With r2SCAN+rVV10, we obtain for the (010) surface of Li16Zn8Al16Se37S2 (P1) a surface energy of 0.65 J/m2.
Calculations on the KAuTe (11-22) surface (P63/mmc) with r2SCAN meta-GGA yield a surface energy of 0.28 J/m2.
Calculations on the VGaGe (113) surface (Fdd2) with r2SCAN meta-GGA yield a surface energy of 1.41 J/m2.
Calculations on the CoAl3 (121) surface (Pnma) (without spin polarization) with r2SCAN meta-GGA (remark: perhaps lowered by a distortion) yield a surface energy of 1.71 J/m2.
Calculations on the (001) surface of Hf3Te2 (I4/mmm) with r2SCAN+rVV10 yield a surface energy of 0.23 J/m2.
Calculations on the BeSiAs2 (001) surface (P21) with r2SCAN meta-GGA yield a surface energy of 0.77 J/m2.
Calculations on the LiCuAl (01-11) surface (P-3m1) with r2SCAN meta-GGA yield a surface energy of 0.91 J/m2.
With r2SCAN meta-GGA, we obtain for the (10-1) surface of Nb3WIr2Pt6 (C2) a surface energy of 2.16 J/m2.
Calculations on the C49O (01-12) surface (R3m) with r2SCAN meta-GGA (remark: may be polar) yield a surface energy of 3.67 J/m2.
Calculations on the CuBe2GaTe4 (102) surface (I-4) with r2SCAN+rVV10 yield a surface energy of 0.55 J/m2.
Calculations on the GeSi3O8 (010) surface (Cc) with r2SCAN meta-GGA (remark: may be polar) yield a surface energy of 2.61 J/m2.
Calculations on the Sr3CuO2(O2)2 (100) surface (P21/c) with r2SCAN+U+rVV10 yield a surface energy of 0.62 J/m2.
Calculations on the Sc2MgZrAs4 (100) surface (I4/mmm) with r2SCAN meta-GGA yield a surface energy of 0.65 J/m2.
Calculations on the ScTiCo2Si2 (100) surface (P21/m) with r2SCAN meta-GGA yield a surface energy of 1.99 J/m2.
With r2SCAN meta-GGA, we obtain for the YHfAg6 (111) surface (P4mm) a surface energy of 1.18 J/m2.
Calculations on the (191) surface of ZrGa2Ge (Cmcm) with r2SCAN meta-GGA yield a surface energy of 1.30 J/m2.
With r2SCAN meta-GGA, we obtain for the Hf2Sn (201) surface (C2/m) a surface energy of 1.56 J/m2.
Calculations on the niobium trisulfide-HP (20-1) surface (P21/m) with r2SCAN+rVV10 yield a surface energy of 0.32 J/m2.
Calculations on the (010) surface of Zr5In7Ga5Sn3 (F222) with r2SCAN meta-GGA yield a surface energy of 1.03 J/m2.
With r2SCAN meta-GGA, we obtain for the TiZnGa2 (001) surface (P42/mmc) a surface energy of 1.46 J/m2.
With r2SCAN meta-GGA, we obtain for the Zr2InC (10-17) surface (R-3m) a surface energy of 1.76 J/m2.
With r2SCAN+rVV10, we obtain for the L10 silver antimony telluride (201) surface a surface energy of 0.43 J/m2.
Calculations on the PbLa2O4 (01-15) surface (R-3m) with r2SCAN meta-GGA yield a surface energy of 0.53 J/m2.
Calculations on the (311) surface of Heusler Co2MnSb (Fm-3m) with r2SCAN meta-GGA yield a surface energy of 1.86 J/m2.